Calculated properties

ωB97M-V//ωB97X-D3(BJ) run on gas-phase dissociation Sn(OtBu)3 → Sn(OtBu)2 + OtBu (remark: not checked against measurements) finished: bond dissociation energy (BDE) at 0 K = 1.47 eV
ωB97M-V//ωB97X-D3(BJ) run on removal of NH₂ from gaseous Rh(NH₂)₃ to leave Rh(NH₂)₂ (remark: not checked against measurements) finished: bond dissociation energy (BDE) at 0 K = 2.70 eV
B2GP-PLYP-D3(BJ)//ωB97X-D3(BJ) run on the gas-phase dissociation SiCl2Br → SiClBr + Cl (remark: not checked against measurements) finished: bond dissociation energy (BDE) at 0 K = 2.85 eV
CCSD(T)//ωB97X-D3(BJ) run on the gas-phase dissociation AlH(SMe) → AlH + SMe (remark: not checked against measurements) finished: bond dissociation energy (BDE) at 0 K = 2.36 eV
B2GP-PLYP-D3(BJ)//ωB97X-D3(BJ) run on MoF₂ + S channel of gas-phase MoSF₂ dissociation (remark: not checked against measurements; spin-contaminated) finished: bond dissociation energy (BDE) at 0 K = 4.68 eV
PBE0-D3(BJ)//ωB97X-D3(BJ) run on gas-phase fragmentation of S₂F₂ into two identical SF units, parent molecule: disulfur difluoride (remark: not checked against measurements) finished: bond dissociation energy (BDE) at 0 K = 3.41 eV
PBE0-D3(BJ)//ωB97X-D3(BJ) run on the gas-phase dissociation SiMe(OSiH3) → Si(OSiH3) + CH3 (remark: not checked against measurements) finished: bond dissociation energy (BDE) at 0 K = 3.07 eV
ωB97M-V//ωB97X-D3(BJ) run on gas-phase dissociation ZrCl(OMe)2 → Zr(OMe)2 + Cl (remark: not checked against measurements; a ground state's spin is unsure; spin-contaminated) finished: bond dissociation energy (BDE) at 0 K = 5.44 eV
B2GP-PLYP-D3(BJ)//ωB97X-D3(BJ) run on the gas-phase dissociation AlHF → AlH + F (remark: not checked against measurements) finished: bond dissociation energy (BDE) at 0 K = 5.31 eV
r2SCAN-D4//ωB97X-D3(BJ) run on gas-phase dissociation RhMe(CO)3 → RhMe(CO)2 + CO (remark: not checked against measurements) finished: bond dissociation energy (BDE) at 0 K = 1.60 eV
CCSD(T)//ωB97X-D3(BJ) run on SeF₄ + O channel of gas-phase SeOF₄ dissociation (remark: not checked against measurements) finished: bond dissociation energy (BDE) at 0 K = 1.99 eV
ωB97M-V//ωB97X-D3(BJ) run on gas-phase dissociation Ru(CO)4(SMe2) → Ru(CO)3(SMe2) + CO (remark: not checked against measurements) finished: bond dissociation energy (BDE) at 0 K = 1.16 eV
r2SCAN-D4//ωB97X-D3(BJ) run on gas-phase dissociation NMe2Pr → CH2NMe2 + C2H5, parent molecule: N,N-dimethylpropylamine (remark: not checked against measurements) finished: bond dissociation energy (BDE) at 0 K = 2.97 eV
ωB97M-V//ωB97X-D3(BJ) run on the gas-phase dissociation V(NH2)2 → V(NH2) + NH2 (remark: not checked against measurements) finished: bond dissociation energy (BDE) at 0 K = 3.73 eV
ωB97M-V//ωB97X-D3(BJ) run on MoCl(NH₂) + Cl channel of gas-phase MoCl₂(NH₂) dissociation (remark: not checked against measurements) finished: bond dissociation energy (BDE) at 0 K = 4.21 eV
r2SCAN-D4//ωB97X-D3(BJ) run on the gas-phase dissociation NiI2 → NiI + I (remark: not checked against measurements) finished: bond dissociation energy (BDE) at 0 K = 3.01 eV
r2SCAN-D4//ωB97X-D3(BJ) run on gas-phase dissociation MgCl(NEt2) → Mg(NEt2) + Cl (remark: not checked against measurements) finished: bond dissociation energy (BDE) at 0 K = 4.85 eV
CCSD(T)//ωB97X-D3(BJ) run on gas-phase dissociation nHexNH2 → NH2CH2CH2CH2CH2 + C2H5, parent molecule: hexylamine (remark: not checked against measurements) finished: bond dissociation energy (BDE) at 0 K = 3.74 eV
PBE0-D3(BJ)//ωB97X-D3(BJ) run on the gas-phase dissociation SnFI3 → SnI3 + F (remark: not checked against measurements) finished: bond dissociation energy (BDE) at 0 K = 4.27 eV
PBE0-D3(BJ)//ωB97X-D3(BJ) run on the gas-phase dissociation Zn(CH2SiMe3)Cl → ZnCl + CH2SiMe3 (remark: not checked against measurements) finished: bond dissociation energy (BDE) at 0 K = 3.14 eV
r2SCAN-D4//ωB97X-D3(BJ) run on Ru(CO)₂ + F channel of gas-phase RuF(CO)₂ dissociation (remark: not checked against measurements) finished: bond dissociation energy (BDE) at 0 K = 5.00 eV
B2GP-PLYP-D3(BJ)//ωB97X-D3(BJ) run on gas-phase dissociation IrCp(CO)(OH2) → IrCp(CO) + H2O (remark: not checked against measurements; a ground state's spin is unsure) finished: bond dissociation energy (BDE) at 0 K = 0.99 eV
CCSD(T)//ωB97X-D3(BJ) run on removal of CO from gaseous Ni(CO)₃ to leave Ni(CO)₂ (remark: not checked against measurements) finished: bond dissociation energy (BDE) at 0 K = 1.44 eV
r2SCAN-D4//ωB97X-D3(BJ) run on the gas-phase dissociation TaCl4(OH) → TaCl3(OH) + Cl (remark: not checked against measurements) finished: bond dissociation energy (BDE) at 0 K = 3.97 eV
PBE0-D3(BJ)//ωB97X-D3(BJ) run on gas-phase dissociation InCl2(NHtBu) → InCl(NHtBu) + Cl (remark: not checked against measurements) finished: bond dissociation energy (BDE) at 0 K = 3.78 eV
ωB97M-V//ωB97X-D3(BJ) run on removal of OAc from gaseous Al(OAc)₃ to leave Al(OAc)₂ (remark: not checked against measurements) finished: bond dissociation energy (BDE) at 0 K = 6.20 eV
r2SCAN-D4//ωB97X-D3(BJ) run on gas-phase dissociation SiH3(iPr) → SiH2(iPr) + H (remark: not checked against measurements) finished: bond dissociation energy (BDE) at 0 K = 3.73 eV
ωB97M-V//ωB97X-D3(BJ) run on gas-phase dissociation InMe2(SiMe3) → InMe(SiMe3) + CH3 (remark: not checked against measurements) finished: bond dissociation energy (BDE) at 0 K = 2.69 eV
ωB97M-V//ωB97X-D3(BJ) run on removal of NH₂ from gaseous SnCl₂(NH₂) to leave SnCl₂ (remark: not checked against measurements) finished: bond dissociation energy (BDE) at 0 K = 1.26 eV
r2SCAN-D4//ωB97X-D3(BJ) run on the gas-phase dissociation SiH2(OEt)2 → SiH2(OEt) + OEt (remark: not checked against measurements; a structure keeps a stray imaginary mode) finished: bond dissociation energy (BDE) at 0 K = 4.66 eV
PBE0-D3(BJ)//ωB97X-D3(BJ) run on gas-phase dissociation SiH3Et → SiH2Et + H (remark: not checked against measurements) finished: bond dissociation energy (BDE) at 0 K = 3.73 eV
r2SCAN-D4//ωB97X-D3(BJ) run on removal of NH₃ from gaseous AlCl₂(NH₃) to leave AlCl₂ (remark: not checked against measurements) finished: bond dissociation energy (BDE) at 0 K = 1.20 eV